DFT results

Task: estimate the the Bethe-Salpeter equation for an X-ray absorption spectrum (on r2SCAN's bands) result for Cs$_{3}$LiF$_{4}$ (R-3c, rhombohedral).
Answer: cross-section at the first peak of the Li K edge by the Bethe-Salpeter equation 5.50 Mb